Relaxed structures from a DFT study of Na on Zn's site at the Te core of the 30° Shockley partial in ZnTe (F-43m)

They can include metastable forms and reference structures, such as a clean host or a free molecule. Learned potentials proposed many of the starting structures, and made any amorphous part.

The defect in the dipole's cell (NaTe288Zn287, charge +1), relaxed in r2SCAN:
576
Lattice="23.1802 -21.2111 1.0321 21.8721 21.2111 -1.1864 0 0 17.2967" pbc="T T T"
Zn 14.386 11 -0.458
Zn 29.386 11.061 -0.525
Te 14.417 13.671 -0.451
Te 29.382 13.688 -0.482
Te 16.912 6.563 -0.386
Zn 19.403 7.456 -0.351
Zn 26.925 7.526 -0.41
Te 19.407 10.115 -0.384
Te 26.905 10.16 -0.431
Zn 21.9 11.01 -0.379
Te 21.921 13.661 -0.356
Zn 16.929 14.535 -0.371
Zn 24.415 14.562 -0.385
Zn 24.527 3.98 -0.26
Te 24.454 6.619 -0.348
Te 24.459 17.208 -0.312
Zn 19.503 18.089 -0.27
Te 22.063 3.077 -0.233
Zn 22.257 0.44 -0.067
Zn 29.679 0.508 -0.064
Te 27.251 -0.453 -0.046
Te 24.951 -3.978 0.129
Zn 19.929 -3.103 0.124
Te 17.458 -4.017 0.185
Zn 27.442 -3.105 0.154
Zn 14.838 0.494 0.164
Te 32.584 -3.906 0.277
Te 15.021 -7.537 0.352
Zn 32.566 -6.601 0.367
Zn 10.009 -6.678 0.603
Zn 12.475 -3.208 0.575
Zn 35.125 -3.139 0.645
Te 9.991 -4.051 0.699
Te 40.166 -4.016 0.737
Zn 5.082 -3.093 0.818
Te 42.818 -0.463 0.892
Te 5.192 -0.442 0.928
Te 35.363 -0.448 0.939
Zn 9.915 0.448 1.012
Zn 40.358 0.45 0.951
Zn 2.728 0.464 1.009
Te 40.543 3.093 1.173
Zn 5.459 3.986 1.244
Te 12.408 -0.594 1.27
Te 10.227 2.998 1.258
Zn 35.69 4.099 1.328
Te 35.675 6.708 1.404
Zn 8.09 7.486 1.436
Zn 33.174 0.734 1.541
Te 33.182 3.292 1.597
Te 13.121 6.703 1.612
Zn 30.65 7.578 1.611
Te 30.645 10.196 1.622
Te 28.191 6.649 1.747
Zn 15.614 7.479 1.74
Te 15.662 10.144 1.713
Zn 25.645 11.031 1.74
Zn 28.135 14.557 1.699
Zn 28.231 4.02 1.825
Te 20.698 6.603 1.82
Zn 23.181 7.493 1.811
Te 23.159 10.137 1.783
Zn 18.157 11.011 1.773
Te 18.18 13.666 1.792
Te 25.647 13.67 1.769
Zn 20.681 14.549 1.812
Te 18.302 3.066 1.888
Te 25.791 3.086 1.911
Zn 20.776 3.958 1.908
Te 20.73 17.199 1.884
Zn 23.232 18.107 1.864
Na 12.917 3.794 2.039
Te 23.517 -0.453 2.118
Te 30.975 -0.436 2.125
Zn 25.978 0.45 2.094
Zn 18.621 0.451 2.125
Te 16.196 -0.53 2.21
Te 26.113 -18.103 2.258
Zn 21.174 -17.212 2.299
Te 21.192 -3.985 2.294
Te 28.739 -3.966 2.342
Zn 23.674 -3.097 2.275
Te 21.247 -14.569 2.382
Te 28.74 -14.572 2.37
Zn 23.753 -13.681 2.356
Te 23.776 -11.03 2.391
Zn 18.79 -10.157 2.436
Zn 26.282 -10.156 2.403
Te 18.765 -7.52 2.426
Te 26.274 -7.498 2.38
Zn 21.254 -6.629 2.371
Zn 28.779 -6.635 2.428
Zn 16.251 -3.169 2.369
Zn 31.246 -3.114 2.39
Zn 16.309 -13.655 2.473
Te 31.294 -11.051 2.483
Te 16.292 -11.029 2.514
Zn 33.806 -10.179 2.597
Te 33.82 -7.494 2.553
Zn 13.792 -6.803 2.568
Te 13.824 -4.191 2.571
Zn 11.275 -10.175 2.685
Te 11.27 -7.556 2.735
Zn 36.344 -6.671 2.739
Te 36.395 -3.995 2.811
Zn 8.761 -3.17 2.898
Zn 38.931 -3.132 2.905
Te 6.27 -4.022 2.966
Te 8.734 -0.531 3.1
Te 39.092 -0.467 3.098
Zn 36.663 0.505 3.126
Zn 44.066 0.45 3.067
Te 1.478 -0.45 3.162
Zn 6.324 0.471 3.156
Te 6.646 3.094 3.436
Zn 39.348 4.012 3.35
Te 36.844 3.126 3.463
Zn 9.207 3.905 3.494
Te 9.341 6.578 3.602
Zn 34.425 7.57 3.591
Zn 11.875 7.48 3.749
Zn 31.887 4.129 3.779
Te 31.922 6.732 3.758
Te 11.863 10.157 3.762
Zn 29.387 11.061 3.801
Te 29.39 13.687 3.84
Te 16.927 6.572 3.917
Zn 26.927 7.526 3.914
Te 19.41 10.121 3.939
Te 26.907 10.16 3.894
Zn 14.383 10.991 3.863
Zn 21.902 11.011 3.948
Te 14.414 13.663 3.877
Zn 24.408 14.556 3.943
Te 29.492 3.125 3.994
Te 24.455 6.621 3.975
Zn 19.412 7.466 3.972
Te 21.915 13.66 3.97
Zn 16.926 14.53 3.955
Te 24.441 17.199 4.014
Te 12.521 -0.654 4.141
Te 14.718 2.885 4.139
Te 22.067 3.081 4.091
Zn 17.102 3.919 4.096
Zn 24.53 3.982 4.063
Zn 19.5 18.088 4.058
Te 19.826 -0.465 4.312
Te 27.248 -0.451 4.279
Zn 22.28 0.447 4.278
Zn 29.677 0.508 4.261
Zn 24.895 -17.21 4.436
Zn 15.015 0.334 4.397
Te 22.384 -18.113 4.453
Te 24.987 -14.562 4.515
Zn 27.506 -13.693 4.539
Te 22.507 -7.503 4.538
Zn 25.004 -6.627 4.532
Te 17.484 -4.024 4.544
Te 24.947 -3.975 4.454
Zn 19.949 -3.106 4.459
Zn 27.439 -3.102 4.478
Te 17.518 -14.564 4.624
Zn 20.019 -13.678 4.555
Te 20.027 -11.036 4.594
Te 27.535 -11.032 4.569
Zn 22.526 -10.151 4.553
Zn 30.053 -10.174 4.642
Te 30.057 -7.496 4.606
Zn 17.52 -6.659 4.6
Te 32.582 -3.91 4.603
Zn 15.051 -10.199 4.71
Te 15.045 -7.579 4.733
Zn 32.563 -6.606 4.693
Zn 12.531 -3.287 4.677
Te 12.539 -11.023 4.831
Zn 10.021 -6.68 4.92
Te 10.03 -4.06 4.995
Zn 35.123 -3.141 4.971
Te 40.164 -4.02 5.064
Zn 5.061 -3.107 5.153
Te 42.816 -0.464 5.222
Zn 10.034 0.407 5.22
Te 5.121 -0.464 5.289
Te 35.363 -0.45 5.266
Zn 40.356 0.45 5.278
Zn 2.684 0.465 5.356
Te 40.538 3.094 5.499
Te 10.624 2.986 5.627
Zn 5.458 3.982 5.616
Zn 35.688 4.097 5.654
Te 35.675 6.705 5.732
Zn 8.111 7.441 5.775
Zn 33.172 0.732 5.868
Te 33.18 3.29 5.923
Te 13.129 6.494 5.948
Zn 30.654 7.586 5.936
Te 30.651 10.205 5.948
Te 15.636 10.087 6.033
Zn 28.146 14.576 6.019
Zn 13.249 3.793 6.078
Te 20.71 6.606 6.143
Te 28.194 6.654 6.073
Zn 15.63 7.41 6.061
Zn 23.19 7.5 6.136
Te 23.166 10.142 6.108
Zn 18.137 10.981 6.095
Zn 25.652 11.038 6.064
Te 18.168 13.643 6.117
Te 25.657 13.676 6.091
Zn 20.67 14.537 6.137
Te 25.793 3.091 6.238
Zn 28.233 4.024 6.15
Te 20.723 17.189 6.211
Zn 23.226 18.099 6.194
Te 18.379 3.059 6.275
Zn 20.837 3.963 6.266
Zn 25.987 0.455 6.426
Te 23.529 -0.452 6.458
Te 30.972 -0.436 6.451
Zn 18.563 0.425 6.455
Te 26.109 -18.104 6.6
Zn 21.169 -17.211 6.626
Te 21.197 -3.983 6.635
Zn 23.678 -3.096 6.606
Te 16.131 -0.545 6.586
Te 21.243 -14.567 6.709
Te 28.744 -14.576 6.706
Zn 23.748 -13.678 6.681
Te 23.771 -11.027 6.715
Zn 26.276 -10.152 6.722
Te 26.269 -7.495 6.703
Zn 21.254 -6.627 6.702
Zn 28.775 -6.632 6.748
Te 28.736 -3.964 6.665
Zn 16.219 -3.17 6.709
Zn 31.244 -3.115 6.714
Zn 16.31 -13.664 6.809
Te 31.298 -11.083 6.814
Zn 18.791 -10.153 6.767
Te 18.767 -7.516 6.767
Te 16.299 -11.041 6.864
Zn 33.795 -10.174 6.933
Te 33.817 -7.495 6.883
Zn 13.766 -6.68 6.879
Te 13.749 -4.059 6.864
Zn 11.279 -10.15 7.011
Te 11.27 -7.529 7.067
Zn 36.342 -6.674 7.064
Te 36.394 -3.999 7.136
Zn 8.778 -3.059 7.15
Zn 38.93 -3.134 7.231
Te 6.303 -4.009 7.275
Te 8.926 -0.487 7.388
Te 39.092 -0.469 7.425
Zn 6.504 0.4 7.391
Zn 44.056 0.45 7.404
Te 1.462 -0.457 7.509
Zn 36.664 0.504 7.452
Te 6.765 3.058 7.727
Zn 39.345 4.013 7.679
Te 36.842 3.125 7.789
Zn 9.366 3.78 7.841
Te 9.366 6.497 7.939
Zn 34.427 7.58 7.915
Zn 31.888 4.134 8.104
Te 31.924 6.737 8.082
Zn 11.872 7.408 8.085
Te 11.875 10.098 8.061
Zn 29.391 11.073 8.124
Zn 26.931 7.532 8.24
Te 26.911 10.166 8.219
Zn 14.383 10.975 8.183
Te 14.412 13.648 8.197
Te 29.395 13.699 8.162
Te 14.526 3.001 8.325
Te 29.494 3.129 8.319
Te 16.932 6.581 8.25
Te 24.46 6.624 8.302
Zn 19.427 7.468 8.294
Te 19.41 10.122 8.262
Zn 21.905 11.015 8.27
Te 21.923 13.665 8.293
Zn 16.924 14.523 8.278
Zn 24.418 14.565 8.262
Te 24.467 17.209 8.334
Te 12.386 -0.573 8.437
Te 22.09 3.078 8.442
Zn 17.004 3.927 8.364
Zn 24.548 3.986 8.4
Zn 19.5 18.083 8.384
Te 19.803 -0.463 8.642
Te 27.249 -0.448 8.61
Zn 22.265 0.439 8.606
Zn 29.678 0.511 8.588
Zn 14.772 0.353 8.696
Te 22.379 -18.114 8.779
Zn 24.887 -17.208 8.763
Te 24.983 -14.559 8.837
Te 24.947 -3.973 8.784
Zn 19.93 -3.102 8.79
Zn 27.439 -3.1 8.804
Zn 20.017 -13.675 8.882
Zn 27.499 -13.679 8.857
Te 20.026 -11.033 8.925
Te 27.53 -11.022 8.888
Zn 22.524 -10.148 8.88
Te 22.506 -7.501 8.869
Te 30.055 -7.491 8.923
Zn 17.507 -6.644 8.935
Zn 25.002 -6.625 8.857
Te 17.46 -4.011 8.884
Te 32.582 -3.909 8.927
Te 17.517 -14.563 8.96
Zn 15.04 -10.152 9.031
Zn 30.047 -10.166 8.95
Te 15.018 -7.525 9.043
Zn 32.562 -6.603 9.019
Zn 12.482 -3.09 9.034
Te 12.539 -11.011 9.154
Zn 10.013 -6.619 9.245
Te 10.003 -4.004 9.301
Zn 35.123 -3.142 9.295
Te 40.163 -4.026 9.388
Zn 5.092 -3.086 9.457
Te 35.363 -0.451 9.59
Te 42.815 -0.47 9.556
Te 5.203 -0.438 9.564
Zn 40.356 0.444 9.607
Zn 2.745 0.462 9.659
Te 40.536 3.088 9.823
Zn 5.508 3.986 9.868
Zn 35.69 4.104 9.978
Te 10.687 2.997 10.108
Te 35.675 6.715 10.056
Zn 8.104 7.469 10.058
Zn 33.177 0.738 10.192
Te 33.183 3.297 10.247
Te 13.15 6.576 10.296
Zn 30.655 7.591 10.26
Te 30.652 10.211 10.271
Zn 28.152 14.587 10.336
Zn 13.18 3.912 10.381
Te 28.196 6.656 10.398
Zn 15.657 7.449 10.398
Te 15.649 10.114 10.361
Te 23.166 10.144 10.431
Zn 18.151 10.995 10.421
Zn 25.653 11.044 10.387
Te 18.177 13.654 10.441
Te 25.663 13.684 10.414
Zn 11.12 0.348 10.504
Zn 28.24 4.026 10.479
Te 20.704 6.608 10.47
Zn 23.188 7.499 10.46
Zn 20.68 14.545 10.46
Te 20.739 17.196 10.534
Zn 23.245 18.106 10.51
Te 18.306 3.07 10.557
Te 25.801 3.089 10.571
Zn 20.784 3.963 10.57
Te 23.512 -0.453 10.79
Te 30.977 -0.431 10.774
Zn 18.525 0.435 10.777
Zn 25.974 0.452 10.754
Te 26.148 -18.101 10.898
Zn 21.162 -17.212 10.947
Zn 23.668 -3.097 10.934
Te 16.072 -0.471 10.867
Te 21.245 -14.57 11.031
Te 28.748 -14.569 11.009
Zn 23.748 -13.675 11.002
Te 23.773 -11.027 11.037
Zn 26.276 -10.148 11.044
Te 26.272 -7.492 11.025
Zn 21.247 -6.623 11.03
Te 21.183 -3.979 10.964
Te 28.739 -3.962 10.987
Zn 16.181 -3.103 11.027
Zn 31.245 -3.108 11.036
Zn 16.304 -13.636 11.135
Te 31.298 -11.066 11.116
Zn 18.785 -10.144 11.095
Te 18.757 -7.507 11.097
Zn 28.775 -6.629 11.067
Te 16.284 -11.006 11.19
Zn 33.81 -10.202 11.236
Te 33.822 -7.513 11.197
Zn 13.759 -6.64 11.209
Te 13.72 -4.017 11.179
Zn 11.277 -10.138 11.331
Te 11.268 -7.515 11.378
Zn 36.343 -6.681 11.385
Te 36.394 -4.004 11.458
Zn 8.8 -3.082 11.502
Te 6.31 -3.989 11.598
Zn 38.929 -3.138 11.554
Te 8.865 -0.447 11.709
Zn 44.087 0.446 11.721
Zn 6.432 0.506 11.719
Te 39.088 -0.473 11.75
Te 1.506 -0.45 11.82
Zn 36.663 0.505 11.774
Te 6.752 3.129 12.038
Zn 39.348 4.012 11.999
Te 36.844 3.126 12.112
Zn 9.337 3.959 12.162
Te 9.342 6.619 12.249
Zn 34.429 7.59 12.239
Zn 31.892 4.139 12.429
Te 31.927 6.743 12.406
Zn 11.875 7.443 12.442
Te 11.878 10.127 12.393
Zn 29.389 11.073 12.447
Te 26.909 10.166 12.542
Zn 14.389 10.987 12.517
Te 14.417 13.658 12.523
Te 29.39 13.702 12.485
Te 14.511 3.064 12.588
Te 29.499 3.13 12.646
Te 16.932 6.598 12.586
Te 24.454 6.621 12.626
Zn 19.428 7.476 12.625
Zn 26.927 7.53 12.563
Te 19.413 10.129 12.59
Zn 21.908 11.019 12.595
Te 21.927 13.669 12.617
Zn 16.929 14.527 12.604
Zn 24.423 14.57 12.586
Te 22.059 3.077 12.747
Zn 17.004 3.949 12.688
Zn 24.525 3.98 12.717
Te 24.474 17.215 12.66
Zn 19.506 18.086 12.704
Te 12.377 -0.475 12.885
Te 27.254 -0.451 12.929
Zn 22.226 0.438 12.932
Zn 29.682 0.512 12.91
Te 19.753 -0.454 12.974
Zn 14.803 0.457 13
Te 22.385 -18.115 13.09
Zn 24.891 -17.209 13.052
Te 24.952 -3.977 13.104
Zn 19.907 -3.093 13.114
Zn 27.443 -3.102 13.127
Te 24.987 -14.56 13.152
Zn 20.022 -13.679 13.203
Zn 27.502 -13.679 13.167
Te 20.032 -11.038 13.241
Te 27.532 -11.021 13.206
Zn 22.529 -10.151 13.203
Te 22.512 -7.505 13.187
Te 30.056 -7.484 13.24
Zn 25.008 -6.628 13.181
Te 17.426 -3.984 13.199
Te 32.583 -3.906 13.245
Te 17.521 -14.564 13.271
Zn 30.046 -10.158 13.262
Zn 17.491 -6.621 13.256
Zn 32.564 -6.6 13.327
Zn 12.447 -3.068 13.316
Zn 15.03 -10.112 13.363
Te 14.992 -7.474 13.39
Te 12.538 -10.999 13.476
Zn 10.016 -6.649 13.559
Te 10.007 -4.024 13.633
Zn 35.124 -3.14 13.616
Te 40.168 -4.022 13.711
Zn 5.1 -3.082 13.779
Te 42.823 -0.466 13.868
Te 5.238 -0.431 13.908
Te 35.362 -0.449 13.912
Zn 40.362 0.448 13.923
Zn 10.139 0.47 13.925
Zn 2.763 0.459 13.992
Te 40.545 3.092 14.143
Zn 5.435 4.006 14.164
Zn 35.691 4.101 14.301
Te 10.546 3.07 14.358
Te 35.676 6.711 14.375
Zn 8.081 7.518 14.396
Zn 33.174 0.736 14.515
Te 33.184 3.294 14.571
Te 13.115 6.528 14.631
Zn 30.655 7.593 14.583
Te 30.653 10.214 14.594
Zn 13.156 3.821 14.708
Te 28.195 6.656 14.72
Zn 15.621 7.424 14.737
Te 15.638 10.099 14.69
Zn 18.14 10.985 14.749
Zn 25.651 11.04 14.712
Te 25.661 13.682 14.739
Zn 28.15 14.58 14.665
Zn 28.233 4.026 14.799
Te 20.7 6.601 14.797
Zn 23.183 7.495 14.785
Te 23.165 10.141 14.755
Te 18.173 13.647 14.766
Zn 20.676 14.541 14.784
Zn 23.239 18.103 14.834
Te 18.296 3.066 14.872
Te 25.793 3.089 14.886
Zn 20.776 3.954 14.89
Te 20.734 17.194 14.857
Te 23.522 -0.456 15.091
Te 30.977 -0.436 15.098
Zn 18.45 0.432 15.116
Zn 25.981 0.452 15.068
Te 26.106 -18.101 15.209
Zn 23.674 -3.1 15.25
Te 15.965 -0.471 15.229
Zn 21.176 -17.214 15.267
Te 28.736 -14.555 15.332
Zn 23.754 -13.681 15.323
Te 26.276 -7.497 15.35
Zn 21.254 -6.628 15.345
Te 21.191 -3.985 15.268
Te 28.741 -3.965 15.312
Te 21.249 -14.571 15.352
Zn 16.309 -13.654 15.446
Te 23.778 -11.031 15.361
Te 31.289 -11.027 15.441
Zn 18.793 -10.151 15.408
Zn 26.283 -10.154 15.37
Te 18.765 -7.515 15.396
Zn 28.78 -6.633 15.393
Zn 16.16 -3.1 15.354
Zn 31.248 -3.115 15.361
Te 16.296 -11.027 15.486
Te 33.819 -7.477 15.514
Zn 33.798 -10.152 15.55
Zn 13.724 -6.553 15.558
Te 13.647 -3.893 15.565
Zn 11.282 -10.138 15.657
Te 11.263 -7.509 15.709
Zn 36.346 -6.666 15.708
Te 36.396 -3.992 15.781
Zn 8.809 -3.146 15.837
Te 6.306 -3.993 15.931
Zn 38.933 -3.13 15.876
Zn 44.076 0.45 16.039
Te 1.491 -0.452 16.133
Te 8.956 -0.506 16.052
Te 39.092 -0.466 16.069
Zn 6.486 0.463 16.09
Zn 36.664 0.506 16.096
Te 6.632 3.107 16.325
Zn 39.352 4.011 16.321
Te 36.846 3.127 16.435
Zn 9.14 3.986 16.413
Te 9.327 6.638 16.558
Zn 34.426 7.575 16.559
Te 31.923 6.736 16.728
Te 11.863 10.179 16.692
Zn 31.887 4.132 16.751
Zn 11.865 7.509 16.752
Te 14.447 3.015 16.92
Te 29.493 3.126 16.966
Zn 16.923 3.891 16.982
Te 19.796 -0.464 17.25
Te 22.387 -18.113 17.42
Zn 24.897 -17.209 17.393
Te 24.987 -14.561 17.482
Zn 20.023 -13.68 17.525
Zn 27.502 -13.683 17.503
Te 27.535 -11.024 17.538
Zn 22.531 -10.154 17.525
Te 22.512 -7.506 17.508
Zn 25.009 -6.63 17.505
Te 17.521 -14.564 17.593
Te 20.032 -11.038 17.563
Zn 30.049 -10.156 17.605
Te 30.057 -7.483 17.574
Zn 17.511 -6.653 17.563
Zn 15.041 -10.166 17.653
Te 12.539 -11.017 17.795
